DFT results

| formula | functional | sheet resistance (Rsh) [Ω/sq] | N_active at the surface [10¹⁹ cm⁻³] |
|---|---|---|---|
| 10 nm Si with [As] = 4×10²⁰ cm⁻³ on a background of [B] = 1×10¹⁸ cm⁻³ (anneal: 1250 °C, 0.002 s, interstitial multiplier 4) | PBEsol | 524 | 26.3 |
| junction formed by annealing 25 nm of Si containing 3×10¹⁹ cm⁻³ P over a background doping of 3×10¹⁷ cm⁻³ B for 6 s at 1050 °C | PBEsol | 1010 | 3.00 |